DFT results

compound	case	functional	remark	optical dielectric constant ε_opt (E ∥ a)	clamped-ion permittivity along the b axis	ε_∞ along c
CaTiO₃ (perovskite, 8 f.u. cell, 4 Zr in place of Ti)	one special quasirandom structure, stress-free, space group P1, pseudo-cubic axes ordered a ≤ b ≤ c	PBEsol	the same calculation in PBEsol on the r2SCAN+rVV10 structure missed its lab check	5.13	5.20	5.19
BaTiO₃ (perovskite, 8 f.u. cell, 4 Zr in place of Ti)	single SQS, fully relaxed, space group Cc, pseudocubic a ≤ b ≤ c	LDA	the same calculation in PBEsol on the r2SCAN+rVV10 structure missed its lab check	5.40	5.37	5.37
(Sc, Ta) co-doped anatase TiO₂ (1 Sc_Ti + 1 Ta_Ti in 16 f.u.)	most stable arrangement identified, unstressed, Pmm2 (No. 25), ideal anatase frame with a ≤ b	LDA	the same calculation in PBEsol on the r2SCAN+rVV10 structure missed its lab check	6.60	6.58	5.99
rutile-structured TiO₂ with Ti-site Hf substitution (1 in 8 f.u.)	(001)-oriented C2 film, biaxial misfit strain u_m = +2%, parent rutile cell axes ordered a ≤ b	LDA	the same calculation in PBEsol on the r2SCAN+rVV10 structure missed its lab check	6.59	6.59	8.13